Computed values

F6K2MnV [Fm-3m]; r²SCAN+U; mean atomic spin moment of manganese including its induced spin density 5 Bohr magnetons; mean atomic spin moment of vanadium including its induced spin density 3 Bohr magnetons